Computed values

Q: What does r²SCAN+U shifted to the HSE06 gap give for SrMnO$_2$Cl in No. 63?
A: The n$_∞$ is 1.81, the ε$_{inf}$ is 3.26, the optical constant n at 589 nm is 1.84, the Δn (long-wavelength limit) is 0.200, the birefringence (λ = 589 nm) is 0.220 and the Abbe coefficient is 35.

Q: What does r2SCAN meta-GGA give for BaO in P63/mmc?
A: The cell volume per atom is 21.0 Å³/atom.

Task: estimate the r²SCAN+rVV10 shifted to the HSE06 gap result for C$_{12}$H$_{14}$ClN$_3$ in No. 2.
Answer: RI at 589 nm (vibration direction 33° from b) 1.58, refractive index at 589 nm for light polarized nearly perpendicular to the ab plane 1.84 and refractive index for 589 nm light polarised at an angle of 32° to the a-axis 3.37

Task: estimate the r²SCAN+rVV10 result for Rb$_2$Pd$_2$NpSe$_4$ in No. 12.
Answer: average QTAIM charge of Rb 0.79 e, average QTAIM charge of Pd 0.02 e, average QTAIM charge of Np 1.84 e and average QTAIM charge of Se -0.86 e